With MACE-MPA-0 (machine-learned potential), we obtain for a neutral strontium vacancy in rhombohedral SrInB₂O₆ (No. 148) (40-atom cell, chemical potentials of the pure elements) a formation energy of 10.13 eV.
Calculations on a (1 1 0)-oriented surface of tetragonal Au₂GaSb (No. 122) (thickness t = 6.4 Å) with HISS (remark: doubtful: the cell's symmetry or starting geometry may have kept it from a lower structure) yield a work function of 4.81 eV.
With r2SCAN+rVV10, we obtain for a neutral interstitial helium atom in trigonal LaCoPoO₆ (No. 149) (supercell of 27 atoms) a calculated widest gap near the Fermi level of 1.231 eV and a calculated gap between filled and empty levels of 1.231 eV.
With TPSS, we obtain for tetragonal Ca₄GeTe₄S (No. 79) an electron effective mass of 0.43 m_e.
With GGA-PBEsol, we obtain for hexagonal Ti₂SnN (No. 194) a density of states within about 0.4 eV of the Fermi level of 0.646 states/eV per atom.
Calculations on magnesium incorporated on the copper sublattice in C16 Al₂Cu (dopant: Mg, 25%) with GGA-PBEsol yield a density of states within about 0.4 eV of the Fermi level of 0.315 states/eV per atom.
With DD-r2SCANH, we obtain for a neutral cadmium vacancy (site 3 of 4) in monoclinic Cd₄ZnSeTe₄ (No. 8) (supercell of 30 atoms) (remark: doubtful) a net spin moment of the cell of 2 μB and a largest spin moment on one atom of 0.238 μB.
With GGA-PBEsol, we obtain for Co2Fe2PdPtNi2 (P2/m) a magnetic moment of 1.39 μB/atom.
Calculations on PdCuSn2 (P-3m1) with MACE-MPA-0 (machine-learned potential) yield an elastic constant C44 of 35.69 GPa, a Poisson's ratio (Hill average) of 0.375, a longitudinal speed of sound in a polycrystal of 3.629 km/s, a transverse speed of sound in a polycrystal of 1.621 km/s and an elastic Debye temperature of 200.4 K.
Calculations on a neutral N vacancy (site 2 of 2) in YSc2Ga3N6 (C2/m) (36-atom cell) with HSE yield a calculated widest gap near the Fermi level of 1.359 eV and a calculated gap between filled and empty levels of 0.000 eV.
With BEEF-vdW, we obtain for calcium incorporated on the mercury sublattice in trigonal mercury telluride (No. 154) (sublattice concentration 1/12) a substitution energy of -2.66 eV.
Calculations on zirconium incorporated on the yttrium sublattice in tetragonal YCu₂BiO₂Se₂ (No. 99) (sublattice concentration 1/4) with r2SCAN+D3(BJ) (remark: doubtful: the moment doesn't fit the electron count, so bands are partly filled on this k-mesh) yield a net spin moment of the cell of 0.815 μB and a largest spin moment on one atom of 0.301 μB.
Calculations on an ultrathin sheet of rhombohedral lithium hafnium chloride (No. 148) (1L) with vdW-DF2 yield an ionization potential of 8.48 eV.
With MACE-MPA-0 (machine-learned potential), we obtain for tetragonal Ta₄Mn (No. 87) a lowest optical phonon at the zone centre (negative if imaginary) of 102.0 cm⁻¹.
Calculations on molybdenum incorporated on the indium sublattice in hexagonal yttrium indium oxide (No. 185) (sublattice concentration 1/6) with HSE yield a substitution energy of 1.28 eV.
Calculations on monoclinic K₂PuCl₆ (No. 12) with HSE yield a calculated band gap of 3.00 eV.